Relaxed structures from a DFT study of interstitial O near the interface of amorphous Al2O3 on amorphous In3GaZn2O8

They can include metastable forms and reference structures, such as a clean host or a free molecule. Learned potentials proposed many of the starting structures, and made any amorphous part.

A periodic cell (Al52Ga10In30O159Zn20, charge +1, net moment 1 μB), relaxed in r2SCAN:
271
Lattice="11 0 0 0 11 0 0 0 26.1985" pbc="T T T"
O 0.708 10.235 0.044
In 8.359 3.531 0.233
O 7.386 9.335 0.331
In 2.51 3.476 0.475
Ga 5.43 4.988 0.623
O 5.489 6.932 0.55
Zn 3.536 0.341 0.717
Zn 6.84 0.145 0.824
O 9.425 5.223 0.908
O 5.889 3.097 1.037
In 3.424 7.429 1.049
O 1.264 7.761 1.123
In 9.21 9.019 1.241
O 3.717 5.088 1.369
In 0.355 5.888 1.43
Zn 10.979 2.415 1.58
O 9.098 2.35 1.718
O 3.266 9.699 1.672
O 3.284 1.987 1.934
Zn 1.311 9.782 1.904
O 1.024 3.932 2.288
O 6.778 5.396 2.308
O 5.821 0.085 2.472
O 0.816 0.817 2.559
O 8.828 10.576 2.567
Zn 8.761 5.662 2.679
O 9.192 7.546 2.652
In 5.327 2.111 2.766
O 3.761 7.318 3.081
O 5.971 5.896 3.232
Zn 3.969 5.121 3.343
Ga 10.317 0.089 3.533
Ga 2.311 1.529 3.483
In 4.236 9.434 3.541
Zn 8.835 2.72 3.559
O 0.519 6.493 3.6
O 0.246 9.444 3.623
O 7.128 1.971 3.948
O 9.417 4.489 4.085
O 4.742 3.525 4.164
Ga 10.201 7.753 4.209
In 7.241 10.723 4.196
O 3.458 0.312 4.309
In 0.632 4.392 4.337
Zn 2.263 7.122 4.325
O 6.105 8.956 4.276
O 10.017 1.507 4.611
O 2.639 5.278 4.818
O 1.768 2.574 4.901
In 6.56 7.098 5.028
O 8.624 7.134 5.243
O 2.964 8.682 5.26
Zn 1.233 9.528 5.367
In 6.301 2.904 5.638
O 8.856 10.151 5.589
O 6.877 5.032 5.79
O 10.933 8.111 5.934
Zn 4.298 0.516 6.047
O 6.33 0.505 6.006
In 3.111 3.925 6.249
In 8.994 4.975 6.174
O 0.147 4.853 6.321
In 9.173 1.038 6.498
Zn 1.185 1.59 6.542
O 5.097 6.901 6.45
O 4.497 2.405 6.602
O 8.123 2.939 6.759
O 1.171 10.664 6.88
In 8.998 8.453 6.993
Zn 0.43 6.561 7.126
In 3.846 8.295 7.202
Zn 5.847 5.413 7.428
O 10.612 2.04 7.5
O 4.286 10.333 7.636
O 2.124 2.827 7.756
O 9.457 6.414 7.765
O 1.802 7.762 7.925
O 7.168 8.711 7.98
In 6.433 10.748 8.009
O 4.152 4.693 8.147
Ga 0.96 9.48 8.243
O 8.376 0.519 8.397
In 4.001 2.532 8.717
O 10.201 9.144 8.808
O 5.95 1.702 8.908
In 7.789 2.752 8.872
O 6.851 4.787 8.988
In 0.388 3.006 9.129
Zn 8.658 5.578 9.326
O 4.364 8.077 9.312
O 9.455 3.823 9.729
Zn 2.302 7.519 9.879
In 6.564 8.172 9.941
O 1.821 9.655 9.87
In 3.966 10.14 9.914
O 3.239 1.092 10.033
In 4.83 5.167 10.133
In 9.249 0.065 10.217
O 6.103 10.227 10.19
O 10.848 1.325 10.379
O 1.855 3.717 10.405
O 8.508 7.211 10.43
Ga 10.175 8.033 10.366
O 0.55 6.897 10.648
Zn 1.476 0.416 10.699
O 4.649 3.213 10.746
Zn 5.967 1.615 10.928
O 7.953 1.66 10.888
O 3.221 6.297 11.096
O 6.024 6.496 11.176
O 9.873 9.508 11.526
Ga 3.009 2.703 11.577
In 9.235 2.946 11.868
In 1.451 5.285 11.859
O 3.74 9.549 12.028
Zn 7.878 6.381 12.158
O 2.095 1.258 12.348
In 4.5 7.495 12.314
O 10.851 4.006 12.426
O 7.944 4.519 12.579
O 5.293 1.234 12.69
O 6.267 8.59 12.658
Zn 5.523 10.356 12.812
O 2.904 4.04 12.855
O 10.001 1.387 13.289
Ga 9.93 8.958 13.307
O 8.712 7.556 13.5
Ga 0.816 1.429 13.612
O 0.631 8.37 13.722
In 2.45 9.486 13.651
O 0.944 5.644 14.046
O 3.395 7.548 14.008
Ga 5.887 2.066 14.192
O 5.683 3.91 14.237
Al 10.959 4.222 14.152
Al 7.535 4.218 14.271
Zn 3.848 4.49 14.357
O 7.699 2.414 14.459
In 7.143 8.511 14.569
O 1.274 10.939 14.591
O 0.907 2.869 14.746
O 6.361 10.459 14.666
O 9.405 9.92 14.819
Al 0.758 7.089 14.946
O 9.432 4.508 14.989
In 9.136 1.076 15.212
O 7.275 5.71 15.337
O 3.055 9.403 15.727
Al 3.638 7.651 15.846
O 5.242 1.58 15.914
O 4.041 5.772 15.886
Al 8.971 5.971 15.929
O 10.212 7.254 15.852
O 5.615 7.691 15.92
O 1.919 6.902 16.233
Al 6.144 0.075 16.277
O 2.99 3.526 16.277
Al 9.761 8.957 16.305
Al 1.794 10.525 16.276
Al 5.764 5.858 16.368
Al 1.208 2.641 16.502
O 8.076 8.465 16.615
O 10.372 2.062 16.708
Al 2.369 5.197 16.669
O 7.824 0.397 16.795
O 2.037 1.143 16.886
Al 4.528 2.876 16.936
O 0.264 9.729 16.96
O 0.626 4.314 17.056
O 5.727 4.187 17.212
Al 9.769 3.58 17.424
O 5.488 9.866 17.38
O 8.884 5.161 17.506
Al 6.524 8.291 17.463
O 8.031 2.886 17.838
O 3.856 7.775 17.837
O 6.617 6.421 17.944
Al 7.265 4.466 18.088
O 2.569 10.27 18.236
Al 7.916 1.228 18.347
Al 4.074 9.429 18.323
O 4.187 2.026 18.428
O 2.539 5.316 18.423
Al 2.522 1.142 18.709
Al 0.816 9.64 18.696
O 1.411 2.582 18.817
Al 2.688 6.985 18.89
Al 1.099 4.39 19.062
O 6.465 0.609 19.175
O 10.174 3.511 19.231
O 1.307 8.01 19.151
O 6.822 8.578 19.218
O 10.146 9.117 19.322
O 9.311 0.912 19.402
O 0.027 5.763 19.478
O 0.764 0.222 19.602
Al 10.879 1.87 19.565
Al 7.216 6.855 19.649
O 7.5 4.756 19.848
Al 5.048 1.548 19.922
Al 10.659 7.457 19.921
Al 9.425 5.068 20.005
O 8.913 6.837 20.046
O 4.523 9.398 20.12
Al 6.379 10.016 20.27
Al 9.49 10.389 20.303
O 3.347 0.901 20.402
O 3.431 6.822 20.478
O 1.851 4.332 20.849
O 5.93 6.432 20.814
O 5.902 2.856 20.883
O 7.966 10.209 21.083
Al 6.119 4.676 21.208
Al 4.808 7.796 21.222
O 0.433 1.939 21.306
O 5.556 0.374 21.402
Al 0.949 0.225 21.521
Al 3.772 10.493 21.483
Al 2.958 5.522 21.55
O 0.155 7.437 21.634
O 2.064 9.842 21.554
O 9.76 4.724 21.737
O 10.403 10.444 21.8
O 6.144 8.774 21.936
Al 1.413 3.134 22.063
O 4.399 4.623 22.096
Al 6.429 1.731 22.197
Al 1.712 8.169 22.371
Al 0.175 5.792 22.564
O 3.642 8.27 22.555
Al 7.559 9.457 22.618
O 8.128 2.096 22.682
O 7.165 4.759 22.72
Al 8.711 3.833 22.844
O 1.965 6.329 22.755
O 2.855 2.512 22.933
O 0.695 4.09 23.288
O 3.953 10.904 23.323
O 8.973 8.783 23.422
O 1.111 0.513 23.468
Al 4.212 3.513 23.461
Al 10.409 9.897 23.453
O 5.58 2.363 23.623
O 7.04 10.875 23.66
O 0.757 8.803 23.838
Al 2.733 1.02 23.871
Al 6.605 5.677 24.134
O 10.281 6.033 24.086
O 5.024 6.313 24.07
Al 8.334 1.101 24.2
Al 4.09 7.758 24.164
Al 5.373 10.628 24.343
O 9.828 0.241 24.534
O 9.27 3.629 24.5
Al 9.299 7.381 24.518
O 7.584 7.007 24.827
O 5.327 8.937 24.801
Al 10.959 4.191 24.871
O 4.143 3.529 25.249
Al 0.539 0.777 25.263
O 2.781 7.976 25.309
O 6.646 4.474 25.436
Al 5.723 2.469 25.501
O 2.413 1.212 25.569
O 7.473 1.703 25.617
Al 1.01 8.52 25.618
O 5.171 0.668 25.777
O 0.217 2.471 25.806
Al 6.473 8.035 25.812
O 1.181 4.942 25.931
O 10.162 8.104 25.858

A periodic cell (Al52Ga10In30O159Zn20, charge +2, net moment 2 μB), relaxed in r2SCAN:
271
Lattice="11 0 0 0 11 0 0 0 26.1985" pbc="T T T"
O 0.743 10.241 0.038
In 8.371 3.53 0.239
O 7.366 9.316 0.353
In 2.509 3.449 0.46
Ga 5.385 4.959 0.573
O 5.486 6.904 0.564
Zn 3.537 0.335 0.71
Zn 6.83 0.135 0.818
O 9.432 5.228 0.924
O 5.889 3.09 1.039
In 3.425 7.416 1.054
O 1.263 7.757 1.131
In 9.193 9.003 1.245
O 3.698 5.074 1.381
In 0.371 5.875 1.425
Zn 10.984 2.418 1.572
O 9.105 2.353 1.734
O 3.267 9.699 1.673
O 3.295 1.98 1.942
Zn 1.31 9.769 1.898
O 1.026 3.925 2.3
O 6.775 5.373 2.338
O 5.823 0.082 2.484
O 0.819 0.82 2.562
O 8.825 10.576 2.565
Zn 8.759 5.662 2.685
O 9.135 7.56 2.688
In 5.332 2.118 2.77
O 3.757 7.32 3.092
Zn 3.967 5.111 3.342
O 5.965 5.876 3.252
Ga 10.323 0.088 3.51
Ga 2.319 1.522 3.478
In 4.222 9.432 3.539
Zn 8.851 2.712 3.573
O 0.5 6.498 3.602
O 0.24 9.44 3.625
O 7.135 1.973 3.952
O 9.42 4.482 4.097
O 4.72 3.504 4.202
Ga 10.183 7.758 4.21
In 7.236 10.706 4.172
O 3.457 0.309 4.324
In 0.628 4.405 4.334
Zn 2.249 7.125 4.318
O 6.069 8.967 4.339
O 10.024 1.472 4.641
O 2.628 5.277 4.818
O 1.77 2.567 4.904
In 6.545 7.086 5.026
O 8.605 7.096 5.263
O 2.928 8.694 5.269
Zn 1.201 9.531 5.384
O 8.828 10.09 5.575
In 6.317 2.882 5.651
O 6.872 4.986 5.821
O 10.914 8.098 5.937
Zn 4.332 0.499 6.036
O 6.386 0.534 6.025
In 3.136 3.893 6.208
In 8.995 4.984 6.172
O 0.153 4.836 6.338
O 5.071 6.857 6.434
In 9.128 0.959 6.477
Zn 1.152 1.608 6.505
O 4.5 2.377 6.625
O 8.194 2.925 6.772
O 0.983 10.71 6.875
In 8.985 8.419 7.004
Zn 0.433 6.556 7.129
In 3.845 8.28 7.183
O 10.561 2.177 7.42
Zn 5.829 5.396 7.437
O 4.295 10.319 7.612
O 2.08 2.79 7.751
O 9.463 6.395 7.78
O 1.788 7.785 7.91
O 7.151 8.696 7.967
In 6.441 10.738 8.018
O 4.129 4.657 8.141
Ga 0.927 9.492 8.248
O 8.399 0.52 8.396
In 4.001 2.516 8.72
O 10.18 9.128 8.812
O 5.964 1.696 8.911
In 7.792 2.747 8.883
O 6.843 4.772 8.987
In 0.396 3.071 9.168
Zn 8.648 5.571 9.338
O 4.369 8.058 9.285
O 9.457 3.814 9.74
O 1.832 9.644 9.85
Zn 2.287 7.526 9.867
In 6.559 8.156 9.928
In 3.982 10.108 9.904
O 3.285 1.064 10.019
O 10.931 1.226 10.117
In 4.802 5.168 10.136
In 9.256 0.06 10.234
O 6.117 10.215 10.179
O 1.891 3.749 10.4
O 8.498 7.208 10.429
Ga 10.165 8.027 10.373
O 0.539 6.886 10.631
Zn 1.531 0.415 10.677
O 4.653 3.209 10.743
Zn 5.963 1.583 10.923
O 7.97 1.655 10.887
O 3.209 6.314 11.086
O 6.009 6.495 11.164
O 9.881 9.512 11.527
Ga 3.027 2.74 11.602
In 9.156 2.974 11.943
In 1.444 5.31 11.871
O 3.74 9.547 12.021
Zn 7.853 6.426 12.172
O 2.069 1.3 12.306
In 4.497 7.488 12.323
O 10.849 3.975 12.401
O 7.9 4.559 12.572
O 5.287 1.231 12.684
O 6.263 8.581 12.665
Zn 5.511 10.348 12.83
O 2.916 4.078 12.861
O 10.001 1.364 13.243
Ga 9.931 8.977 13.315
O 8.711 7.58 13.501
Ga 0.811 1.436 13.602
O 0.629 8.379 13.718
In 2.452 9.477 13.653
O 0.909 5.664 14.009
O 3.391 7.54 14.01
Al 10.949 4.228 14.131
Ga 5.892 2.064 14.185
O 5.679 3.905 14.242
Al 7.516 4.241 14.272
O 7.718 2.423 14.387
Zn 3.847 4.49 14.388
In 7.139 8.516 14.583
O 1.296 10.956 14.575
O 0.903 2.88 14.726
O 6.363 10.47 14.663
O 9.415 9.939 14.824
O 9.414 4.526 14.945
Al 0.748 7.095 14.941
In 9.131 1.083 15.201
O 7.267 5.73 15.333
O 3.052 9.404 15.721
O 10.204 7.264 15.847
O 5.252 1.591 15.908
O 4.044 5.782 15.901
Al 8.97 5.973 15.919
Al 3.634 7.654 15.854
O 5.613 7.704 15.927
O 1.912 6.895 16.219
Al 6.143 0.082 16.28
O 2.997 3.534 16.262
Al 9.763 8.969 16.313
Al 1.8 10.536 16.274
Al 5.765 5.874 16.383
Al 1.204 2.649 16.487
O 8.074 8.489 16.615
O 10.366 2.076 16.68
Al 2.367 5.2 16.678
O 7.824 0.415 16.787
O 2.034 1.156 16.878
Al 4.535 2.885 16.934
O 0.629 4.316 17.047
O 0.269 9.739 16.955
O 5.735 4.195 17.211
Al 9.772 3.577 17.439
O 5.486 9.875 17.381
O 8.886 5.157 17.487
Al 6.527 8.304 17.47
O 8.036 2.888 17.843
O 3.848 7.785 17.835
O 6.626 6.433 17.947
Al 7.272 4.471 18.09
O 2.571 10.282 18.227
Al 4.075 9.437 18.329
Al 7.92 1.231 18.351
O 4.191 2.033 18.422
O 2.539 5.32 18.427
Al 2.525 1.152 18.707
Al 0.818 9.648 18.695
O 1.411 2.586 18.819
Al 2.688 6.99 18.895
Al 1.104 4.392 19.074
O 1.31 8.018 19.149
O 6.469 0.614 19.177
O 10.178 3.514 19.238
O 6.826 8.589 19.223
O 10.149 9.122 19.318
O 9.318 0.915 19.402
O 0.03 5.766 19.481
O 0.77 0.225 19.609
Al 10.886 1.873 19.58
Al 7.224 6.866 19.653
O 7.509 4.765 19.848
Al 5.053 1.558 19.919
Al 10.665 7.463 19.922
Al 9.43 5.075 20.018
O 8.92 6.844 20.05
O 4.526 9.406 20.123
Al 6.385 10.025 20.277
Al 9.497 10.392 20.306
O 3.354 0.912 20.401
O 3.435 6.829 20.478
O 5.937 6.442 20.815
O 5.906 2.866 20.881
O 1.86 4.333 20.852
O 7.974 10.213 21.089
Al 6.126 4.686 21.206
Al 4.811 7.803 21.223
O 0.444 1.941 21.315
O 5.562 0.384 21.406
Al 0.958 0.225 21.531
Al 3.781 10.507 21.483
Al 2.965 5.528 21.55
O 0.165 7.44 21.636
O 2.078 9.845 21.562
O 9.764 4.73 21.747
O 10.413 10.444 21.805
O 6.143 8.783 21.939
Al 1.428 3.137 22.069
O 4.411 4.638 22.096
Al 6.429 1.745 22.198
Al 1.723 8.171 22.373
Al 0.183 5.796 22.569
O 3.649 8.258 22.564
Al 7.564 9.453 22.619
O 8.129 2.093 22.692
O 7.172 4.758 22.719
Al 8.716 3.829 22.847
O 1.972 6.329 22.76
O 2.873 2.535 22.95
O 0.699 4.092 23.289
O 3.961 10.907 23.327
O 8.975 8.77 23.422
O 1.132 0.527 23.474
Al 4.229 3.541 23.471
Al 10.407 9.882 23.452
O 5.583 2.371 23.631
O 7.047 10.859 23.676
O 0.764 8.803 23.84
Al 2.753 1.036 23.875
Al 6.621 5.668 24.14
O 10.299 6.037 24.101
O 5.031 6.292 24.1
Al 8.338 1.087 24.202
Al 4.09 7.737 24.169
Al 5.377 10.61 24.344
O 9.837 0.231 24.533
O 9.273 3.638 24.506
Al 9.303 7.377 24.526
O 7.591 6.999 24.84
O 5.321 8.92 24.812
Al 10.961 4.199 24.865
Al 0.545 0.777 25.252
O 4.175 3.569 25.269
O 2.781 7.956 25.316
O 6.666 4.46 25.439
Al 5.744 2.46 25.5
O 2.432 1.252 25.576
O 7.486 1.694 25.626
Al 1.019 8.521 25.617
O 5.178 0.66 25.777
O 0.213 2.466 25.807
Al 6.464 8.014 25.821
O 1.19 4.928 25.934
O 10.164 8.116 25.863

A periodic cell (Al52Ga10In30O159Zn20, net moment 2 μB), relaxed in r2SCAN:
271
Lattice="11 0 0 0 11 0 0 0 26.1985" pbc="T T T"
O 0.355 10.146 0.196
O 10.062 4.795 0.331
O 7.535 9.444 0.256
In 8.257 3.614 0.425
In 2.663 3.725 0.625
O 5.562 7.121 0.556
Zn 6.883 0.226 0.745
Zn 3.583 0.403 0.722
Ga 5.808 5.245 0.997
O 5.828 3.154 1.094
In 3.511 7.467 1.052
O 1.363 7.809 1.145
In 9.412 9.159 1.066
O 3.908 5.237 1.426
Zn 0.056 2.592 1.538
In 0.168 6.131 1.474
O 7.554 5.156 1.643
O 9.207 2.304 1.725
O 3.287 9.768 1.69
O 3.293 2.051 1.922
Zn 1.371 9.795 1.93
O 1.109 4.112 2.229
O 9.572 7.445 2.343
O 5.883 0.061 2.455
O 0.861 0.892 2.536
O 8.877 10.496 2.609
In 5.37 2.084 2.756
Zn 8.399 5.957 3.092
O 3.891 7.476 3.104
O 5.839 6.142 3.193
Ga 10.36 0.176 3.448
Zn 4.188 5.095 3.435
Ga 2.344 1.59 3.476
Zn 8.89 2.769 3.538
In 4.311 9.563 3.524
O 0.283 9.508 3.634
O 0.654 6.581 3.657
O 7.194 1.981 3.933
O 9.503 4.527 4.055
Ga 10.279 7.822 4.099
O 4.742 3.41 4.207
In 7.296 10.753 4.194
O 3.504 0.398 4.313
In 0.71 4.495 4.3
Zn 2.413 7.153 4.336
O 6.067 9.088 4.491
O 10.028 1.5 4.63
O 2.757 5.305 4.817
O 8.571 7.127 4.835
O 1.763 2.636 4.885
In 6.408 7.104 4.963
O 2.96 8.754 5.28
Zn 1.21 9.547 5.392
In 6.314 2.896 5.627
O 8.815 10.156 5.649
O 6.903 5.055 5.777
O 10.844 8.141 5.907
O 6.368 0.592 6.03
Zn 4.328 0.563 6.056
In 9.029 4.899 6.131
In 3.104 3.935 6.271
O 0.208 4.885 6.317
In 9.174 1.043 6.507
Zn 1.145 1.638 6.505
O 5.071 6.902 6.504
O 4.509 2.437 6.651
O 8.124 2.953 6.766
In 8.947 8.458 6.933
O 1.097 10.706 6.89
Zn 0.418 6.613 7.06
In 3.841 8.342 7.198
Zn 5.855 5.4 7.415
O 10.585 2.127 7.472
O 9.356 6.425 7.63
O 4.292 10.375 7.646
O 2.116 2.815 7.765
O 1.769 7.803 7.905
O 7.147 8.726 7.964
In 6.439 10.775 8.009
O 4.143 4.703 8.165
Ga 0.923 9.512 8.25
O 8.38 0.55 8.419
In 3.997 2.538 8.734
O 10.169 9.135 8.799
O 5.949 1.711 8.949
In 7.785 2.764 8.879
O 6.838 4.787 8.992
In 0.382 3.019 9.128
Zn 8.642 5.598 9.26
O 4.333 8.103 9.312
O 9.449 3.857 9.723
Zn 2.283 7.535 9.86
In 6.544 8.169 9.91
O 1.805 9.675 9.868
In 3.963 10.159 9.924
O 3.236 1.106 10.057
In 4.809 5.181 10.13
In 9.226 0.075 10.242
O 6.108 10.217 10.191
O 10.838 1.327 10.359
O 1.84 3.732 10.414
O 8.498 7.204 10.401
Ga 10.157 8.045 10.362
O 0.532 6.905 10.635
Zn 1.467 0.431 10.707
O 4.634 3.233 10.768
O 7.945 1.679 10.909
Zn 5.957 1.65 10.957
O 3.199 6.315 11.089
O 6.008 6.513 11.163
O 9.85 9.509 11.533
Ga 2.99 2.723 11.591
In 9.221 2.966 11.878
In 1.433 5.303 11.865
O 3.724 9.556 12.036
Zn 7.86 6.39 12.141
In 4.48 7.5 12.315
O 2.074 1.277 12.355
O 10.842 4.003 12.436
O 7.925 4.532 12.587
O 5.286 1.232 12.707
O 6.243 8.584 12.681
Zn 5.509 10.354 12.831
O 2.89 4.064 12.864
O 9.988 1.385 13.296
Ga 9.908 8.957 13.316
O 8.689 7.558 13.493
Ga 0.802 1.427 13.63
O 0.612 8.373 13.727
In 2.437 9.479 13.664
O 0.908 5.659 14.03
O 3.379 7.535 14.013
Ga 5.87 2.06 14.218
O 5.662 3.904 14.242
Al 10.948 4.223 14.164
Al 7.51 4.218 14.277
Zn 3.821 4.48 14.387
O 7.684 2.415 14.462
In 7.119 8.501 14.587
O 1.275 10.94 14.603
O 0.907 2.874 14.749
O 6.338 10.453 14.684
O 9.385 9.915 14.828
O 9.417 4.503 15.003
Al 0.736 7.09 14.951
In 9.115 1.072 15.22
O 7.255 5.707 15.342
O 3.043 9.389 15.73
O 5.222 1.57 15.935
O 4.019 5.765 15.906
Al 8.948 5.969 15.941
O 10.188 7.253 15.852
Al 3.616 7.636 15.861
O 5.594 7.677 15.933
O 1.896 6.892 16.231
Al 6.12 0.061 16.302
O 2.978 3.525 16.293
Al 9.742 8.954 16.319
Al 1.794 10.519 16.296
Al 5.742 5.848 16.383
Al 1.201 2.643 16.513
O 8.056 8.452 16.622
O 10.362 2.062 16.696
Al 2.341 5.194 16.701
O 7.807 0.388 16.796
O 2.024 1.143 16.896
Al 4.507 2.864 16.965
O 0.612 4.32 17.035
O 0.252 9.718 16.956
O 5.708 4.175 17.215
Al 9.752 3.581 17.404
O 5.464 9.84 17.389
O 8.86 5.159 17.513
Al 6.506 8.271 17.482
O 8.014 2.88 17.819
O 3.827 7.748 17.859
O 6.593 6.405 17.954
Al 7.24 4.453 18.101
O 2.553 10.252 18.218
Al 4.054 9.403 18.343
Al 7.883 1.227 18.35
O 4.165 2.027 18.457
O 2.514 5.307 18.456
Al 2.499 1.135 18.729
Al 0.802 9.63 18.696
O 1.397 2.595 18.819
Al 2.678 6.97 18.952
Al 1.071 4.389 19.101
O 6.433 0.602 19.158
O 10.158 3.51 19.198
O 1.295 8.006 19.168
O 6.799 8.554 19.231
O 10.123 9.11 19.303
O 9.295 0.9 19.371
O 10.994 5.771 19.441
Al 10.849 1.872 19.548
O 0.757 0.235 19.564
Al 7.178 6.826 19.68
O 7.475 4.74 19.855
Al 10.63 7.452 19.924
Al 5.027 1.533 19.961
Al 9.398 5.061 19.971
O 8.883 6.827 20.047
O 4.493 9.355 20.126
Al 6.341 9.99 20.285
Al 9.439 10.377 20.281
O 3.308 0.87 20.402
O 3.394 6.798 20.55
O 5.885 6.391 20.828
O 5.874 2.818 20.941
O 1.761 4.356 20.927
O 7.927 10.233 21.071
O 0.38 1.939 21.287
Al 6.082 4.63 21.267
Al 4.801 7.77 21.285
O 5.508 0.339 21.373
Al 0.91 0.226 21.476
O 2.009 9.837 21.534
Al 3.739 10.455 21.491
Al 2.912 5.515 21.644
O 0.129 7.426 21.632
O 9.79 4.67 21.666
O 10.366 10.439 21.756
O 6.158 8.77 21.942
Al 1.301 3.13 22.127
O 4.332 4.573 22.161
Al 6.455 1.623 22.273
Al 1.663 8.182 22.391
O 8.127 2.182 22.594
Al 0.124 5.764 22.558
O 3.606 8.347 22.552
O 7.156 4.819 22.745
Al 7.523 9.574 22.659
Al 8.706 3.914 22.83
O 1.904 6.351 22.822
O 2.73 2.413 22.939
O 3.922 10.914 23.307
O 0.974 0.451 23.429
O 0.626 4.096 23.383
Al 4.117 3.378 23.451
O 8.949 8.916 23.494
Al 10.417 10.043 23.458
O 6.969 0.065 23.555
O 5.551 2.353 23.639
Al 2.609 0.898 23.865
O 10.007 5.946 23.914
O 0.715 8.843 23.86
O 5.013 6.467 23.971
Al 6.527 5.715 24.166
Al 4.125 7.914 24.169
Al 8.524 1.558 24.268
Al 5.366 10.79 24.338
Al 9.26 7.398 24.442
O 9.236 3.335 24.46
O 9.796 0.36 24.586
O 7.559 7.043 24.826
O 5.377 9.08 24.795
Al 10.863 4.127 25.004
O 3.967 3.377 25.22
O 2.802 8.064 25.314
Al 0.483 0.736 25.36
O 6.495 4.475 25.419
O 2.302 0.741 25.549
Al 5.686 2.632 25.537
Al 1.008 8.475 25.616
O 7.453 1.807 25.677
O 5.174 0.759 25.811
O 0.406 2.476 25.806
O 10.245 7.846 25.831
Al 6.546 8.171 25.785
O 1.264 5.09 25.862
